{"formula": "AlIn₂Ir₂NiZr₃", "sg": "Amm2, no. 38", "xc": "r2SCAN", "resistivity–mean free path product along the worst axis [×10⁻¹⁶ Ω m²]": 83.9}
{"formula": "Ga₄Pd₂Mg₃", "sg": "C2/m, no. 12", "xc": "r2SCAN", "resistivity–mean free path product along the worst axis [×10⁻¹⁶ Ω m²]": 17.4}